We ran DFT (PBEsol) on Cr substituting for Mn in Ag4Mn3Te8 [R-3m] (1 in 6) and found that its DOS within ~0.4 eV of E_F is 0.552 states/eV per atom, its spin polarization near E_F is 11.03 %, its total spin magnetic moment of the cell is 19.1 Bohr magnetons and its maximum spin magnetic moment on a single atom is 3.393 Bohr magnetons. When Pd2AsSe [P21/c, monoclinic] is calculated with HSE12s, the DOS within ~0.4 eV of E_F is 0.365 states/eV per atom. We ran r2SCAN meta-GGA on Hf5Nb4C6 [P1] and found that its DOS within ~0.4 eV of E_F is 0.334 states/eV per atom. When Sb substituting for Ge (site 1 of 2) in Y8Ge5Sn [I-4] (1 in 10) is calculated with DFT (PBEsol), the DOS within ~0.4 eV of E_F is 0.539 states/eV per atom. We ran DFT-LDA on a Ga atom occupying a Sb lattice site in ZrPd2Sb [P63/mmc, hexagonal] (1 in every 8 substituted) and found that its DOS within ~0.4 eV of E_F is 0.553 states/eV per atom. When Ta2RhNi8 [P-1] is calculated with GAM (remark: doubtful: the average over energy may be far from the value at the Fermi level itself, and can even change the other way), the DOS within ~0.4 eV of E_F is 1.031 states/eV per atom. When a neutral Y-site vacancy in Ca2YAg [P4mm, tetragonal] (32 atoms per supercell) is calculated with MS-B86bl, the DOS within ~0.4 eV of E_F is 0.993 states/eV per atom. We ran HSE06 hybrid DFT on a neutral Ti-on-Sb antisite (next to 10 Ti) in Ti10PdSb5 [C2, monoclinic] (32 atoms per supercell) and found that its DOS within ~0.4 eV of E_F is 0.596 states/eV per atom.